## amorphous InGaZnO_x (In/Ga/Zn molar ratio 5/1/6), In atom (bonded to 6 O; 2.89 Å from the defect) at two interstitial H from a split H2 (charge 0; as one H on metal and a hydroxyl; the metals nearest to either H are Zn at 1.7 Å, Zn at 1.8 Å, In at 2.7 Å, Zn at 2.7 Å and Zn at 2.7 Å)
LAK on r2SCAN geometries results
remark: such values missed their lab check, which had only other elements; a learned potential made the glass
¹¹⁵In NQCC (C_Q): -137 MHz

## aqueous conversion of [Cd(C2O4)(OH)(H2O)2]⁻ (distorted trigonal bipyramidal, singlet, ligand bound by 2 carboxyl O) to [Cd(C2O4)(OH)(H2O)3]⁻ (trigonal bipyramidal, singlet, ligand bound by 1 carboxyl O), balanced by liquid water; ligand, in any protonation state: oxalate
LC-ωPBE-D3(BJ)/SMD//B3LYP-D4 with no outer waters results
remark: not checked against measurements
standard Gibbs energy difference (products − reactants) at 25 °C: 33.8 kJ mol⁻¹

## near-interface V_O, SiO2 on Si-strained Si0.75Ge0.25(001), 0.9 Å into the Si0.75Ge0.25 from interface 1, total charge 0, reaction: among the atoms of Si-Si + NH3, a step that breaks N-H and forms Si-H
r2SCAN+rVV10 results
remark: one path at one site in one model; a more direct path may be much lower; not checked against measurements
Ea,fwd: 0.47 eV
reverse reaction barrier: 0.85 eV

## ferroelectric orthorhombic HfO2, Zr on the Hf site neighboring Ta on the Hf site, charge 0, spin 1/2, about C1 symmetry
HSE results
remark: the electron may be partly the host's own
net unpaired spin on all hafnium atoms combined: 0.05 electrons
net unpaired spin on all oxygen atoms combined: 0.23 electrons
net unpaired spin on all tantalum atoms combined: 0.70 electrons
net unpaired spin on all zirconium atoms combined: 0.02 electrons

## dissociation of adsorbed Si2Cl6 into adsorbed SiCl2SiCl3 and Cl on the Si-terminated C54-TiSi2(111) surface precovered with 3.7 CH3CH(CH3)O/nm², 1.36 nm² cell
RPBE//rev-vdW-DF2 results
remark: the surface itself rearranges; the barrier may be too low, as DFT didn't follow the whole path; the reactant is unbound in this method, so this means little
intrinsic activation energy of the surface step, from the adsorbed reactant: 1.17 eV

## bixbyite In2O3 (space group Ia-3), N on O's site next to interstitial H, net spin 1 μB at charge +3 and 0 μB at charge +2, in a metastable form at charge +2
HSE results
remark: it has rearranged away from the named sites; one charge is never the lowest (negative U); the pair isn't bound at some charges
total mass-weighted distortion ΔQ (+3/+2): 3.76 amu^½ Å
largest single-atom relaxation between charge states +3 and +2: 0.34 angstrom

## Sb impurity at the coincidence interface of (110)-oriented Mo and (0001)-oriented Ru, one solute atom per 1.05 nm², matched at 15:16 surface cells, rotated by 24.7°, Ru strained by 3% and 0.9%
r²SCAN results
remark: this method missed its lab check; an idealized interface, with no sites tried inside the Ru
Rice-Wang change in cleavage work per impurity atom (negative when embrittling), impurity left on the Mo side of the cleaved interface: -2.23 eV
solute-induced change in work of separation, with the solute on the Mo side after fracture: -0.34 J m-2

## SiH3Cl adsorbed on Si-terminated PtSi(011) (axes b < a < c) precovered with 3.8 CH3 per nm², 1.58 nm² cell
RPBE//rev-vdW-DF2 results
remark: the same calculation in rev-vdW-DF2 missed its lab check on clean surfaces
adsorption energy E_ads (negative = bound): 0.22 eV
adsorption energy difference from the bare surface (positive if weaker): 0.03 eV

## wurtzite AlN co-doped with Be (16.7% of cation sites) and Sn (16.7% of cation sites), stress-free, one quasi-random Al32Be8Sn8N48 cell, lowest unconstrained path found for polarization reversal in 48 formula units
GGA-PBEsol results
remark: not checked against measurements
barrier height for polarization switching: 73.0 meV per formula unit

## amorphous SiOCN with 11 at.% H (Si40O40N18C10H14 model), reaction Si-O + CH3OH → Si-OCH3 + H-O of one molecule with one Si-O bond, at one 1.63 Å bond picked for a low transition state, with the attacked Si bonded to 4 O, and the leaving O to 2 Si at an angle of 144° to the bond, with the molecule beside it, before it reacts
r2SCAN+rVV10 results
remark: the glass is a bond-switching model
internuclear distance r between the attacked silicon and the leaving oxygen: 1.63 angstrom
Si–O_mol distance at the attacked Si: 4.99 angstrom
interatomic distance between the reacting molecule's O and the migrating H: 0.97 angstrom
leaving O–transferred H separation: 5.32 angstrom

## zinc-blende GaAs (space group F-43m), interstitial B, charge -1, no free-carrier scattering, 1e20 defects/cm³
HSE06 (partly with r2SCAN force constants) + T-matrix and Boltzmann transport results
remark: the same calculation in r2SCAN missed its lab check on dopants that give free carriers; the defect's scattering is probably a little low; from a small supercell, whose images affect the defect strongly
average rate of phonon scattering by defects at 0.5 THz: 0.23 ns⁻¹
average rate of phonon scattering by defects at 1 THz: 6.2 ns⁻¹
average rate of phonon scattering by defects at 1.5 THz: 75 ns⁻¹
average rate of phonon scattering by defects at 2 THz: 110 ns⁻¹
average rate of phonon scattering by defects at 3 THz: 120 ns⁻¹
average rate of phonon scattering by defects at 4 THz: 88 ns⁻¹

## bare InAs(110), Cl atom (in Cl3Hf; bonded to Hf; Cl-Hf 2.33 Å; one of 2 alike) of the adsorbed product of the step HfCl4 → HfCl3* + Cl*, coverage 0.64 per nm²
PBEsol ΔSCF on r2SCAN+rVV10 geometries results
remark: its lab check passed, but had no case like this; the product may have lower forms
binding energy Eb of the chlorine 2p3/2 level with respect to the vacuum level of the surface without adsorbates (calibrated to one measured line): 204.57 eV

## baddeleyite (ZrO2), Sr on the Zr site neighboring Nb on the Zr site, charge 0, spin 1/2, about C1 symmetry, nucleus: Zr with 7 O at 2.03 to 2.25 Å, 3.12 Å from the atom with the most spin
DD-PBE0 on HSE06 geometries results
remark: this charge is never the stable one
quadrupolar coupling constant of ⁹¹Zr: -24.4 MHz
N↑ − N↓ in the atom's Voronoi cell: -0.004 electrons

## a-InGaO (In:Ga = 1:5), O atom (bonded to 1 In and 2 Ga; 2.76 Å from the defect) at an O vacancy (charge 0; the missing O was bonded to 1 In and 2 Ga; nearest metals Ga at 1.4 Å, In at 1.7 Å, Ga at 2.6 Å, Ga at 3.5 Å and Ga at 3.5 Å)
r²SCAN results
remark: not checked against measurements; a learned potential made the glass; includes a lasting rearrangement of the glass; with the core hole its sign may differ
ΔEB(O 1s, initial state) with respect to the pristine-film O average: -0.10 eV
initial-state O 1s core-level binding energy shift relative to the same atom in the defect-free structure: 0.10 eV

## reaction Al(C2H5)2I* → Al(C2H5)I* + C2H5* on Al/Cu-terminated η2-CuAl(001) (axes b < c < a)
optB88-vdW//rev-vdW-DF2 results
remark: this method puts whole depositions too far uphill
reaction energy E_rxn, non-interacting separate adsorbates: -0.21 eV

## amorphous InGaZnO_x (In/Ga/Zn molar ratio 4/2/3), O atom (neighbours In at 2.07 Å (which has 5 O), In at 2.10 Å (6 O), In at 2.17 Å (6 O)), defect-free, quenched sample 5, 1 eV broadening, energy scale calibrated to ZnO's measured peak
r2SCAN with a full core hole results
remark: such values missed their lab check; a learned potential made the glass
photon energy at which the O K-edge absorption cross section first reaches 0.25 Mb: 531.21 eV
O K-edge XAS centroid (528–548 eV): 538.20 eV
location of the 1st of 2 maxima in the O K-edge absorption cross-section: 532.7 eV
position of the 2nd of 2 oxygen K-edge absorption peaks: 537.4 eV